At the DFT (r2SCAN) level, LaPtZn2 in Cmcm (no spin) shows a G of 24 GPa and a Young's modulus E of 65 GPa.

At the DFT (r2SCAN) level, V5NiGa2 in P-4m2 shows a G of 87 GPa and a Young's modulus E of 226 GPa.

At the DFT (PBE) level, LaMgAg in P-62m shows a G of 14 GPa and a Young's modulus E of 39 GPa.

At the DFT (PBE) level, SnIr6Mo in P-6m2 shows a G of 130 GPa and a Young's modulus E of 340 GPa.

According to DFT (r2SCAN), CuScC in Pnma has a G of 104 GPa and a Young's modulus E of 259 GPa.

According to DFT (r2SCAN), PtGd2Ge in Amm2 has a G of 40 GPa and a Young's modulus E of 106 GPa.

At the DFT (r2SCAN) level, PbAgBa in P-6m2 shows a G of 20 GPa and a Young's modulus E of 50 GPa.

According to r2SCAN+rVV10, KAsO2 in Pbcm has a G of 18 GPa and a Young's modulus E of 45 GPa.

According to DFT (PBE), Re2V5B8 in Immm has a G of 220 GPa and a Young's modulus E of 532 GPa.

According to r2SCAN+rVV10, GaNaK2P2 in Ibam has a G of 18 GPa and a Young's modulus E of 44 GPa.

According to DFT (r2SCAN), ZnMoB in Cmcm has a G of 94 GPa and a Young's modulus E of 241 GPa.

According to DFT (r2SCAN), Sn2In4AuAg2 in P-3m1 has a G of 14 GPa and a Young's modulus E of 39 GPa.